Computed values

According to r2SCAN+rVV10 with HSE06 band edges, the tetragonal Th2N2Te (102)/cubic sodium chloride (100) heterojunction has a ΔEv (Th2N2Te relative to NaCl) of 4.23 eV and a ΔEc (Th2N2Te relative to NaCl) of -0.413 eV. According to r2SCAN+rVV10 with HSE06 band edges, I4/mmm BaO2(001) on Pm-3m SrTiO3(100) has a ΔEv (BaO2 relative to SrTiO3) of 0.765 eV and a ΔEc (BaO2 relative to SrTiO3) of 1.29 eV.